First-principles data

With HSE06 with spin–orbit coupling, we obtain for electrons in KAlSi3O8 [P-1] a thermoelectric power (TEP) at 900 K with doping of 1e+18 per cubic centimetre of -547 μV K⁻¹, a thermoelectric power (TEP) at 900 K with doping of 1e+19 per cubic centimetre of -350 μV K⁻¹ and a thermoelectric power (TEP) at 900 K with doping of 1e+20 per cubic centimetre of -166 μV K⁻¹. Calculations on BiGeTe3 [P-31m] with r2SCAN with spin–orbit coupling (remark: The undoped crystal's own electrons and holes change the coefficient by 10 μV/K or more up to 10¹⁸ per cm³ at 300 K, up to 10¹⁹ at 600 K and up to 10²⁰ at 900 K, and the second set's often at heavier doping and lower temperature too. Those values, of which some even have their sign reversed, hang on the gap, and on giving electrons and holes the same relaxation time. r2SCAN usually makes a gap too narrow. HSE06 gives these bands a gap of 0.08 eV) yield an undoped Seebeck coefficient at 300 K in the density-of-states scattering model of -57 μV K⁻¹, an undoped Seebeck coefficient at 600 K in the density-of-states scattering model of -51 μV K⁻¹ and an undoped Seebeck coefficient at 900 K in the density-of-states scattering model of -46 μV K⁻¹.